Simulation summary

dangling bond on an N atom bonded to three Ga, near SiO2/polar-GaN interfaces, 1.1 Å deep in GaN, interface 2, N-face (000-1) GaN/SiO2 | HSE06 hybrid DFT (remark: one site in one model; this method failed its lab check on Si and SiC) | Fermi level position above the GaN VBM where the stable charge state changes between 0 and -1: 1.61 eV
an N dangling bond (backed by two Si) near the interface of Si3N4 on the polar faces of GaN, 3.3 Å into the amorphous Si3N4 from interface 1, the Ga face, (0001), of GaN against Si3N4 | HSE06 hybrid DFT (remark: one site in one model; the glass itself may hold the carrier; the defect moves or rebonds away from this site; this method missed its lab check) | Fermi level position above the GaN VBM where the stable charge state changes between 0 and -1: 0.70 eV | CTL (0/-1) depth below the GaN CBM: 2.51 eV | thermodynamic transition level ε(0/-1) relative to the valence band maximum of amorphous Si3N4: 0.26 eV | (0/-1) charge transition level below the CBM of amorphous Si3N4: 4.18 eV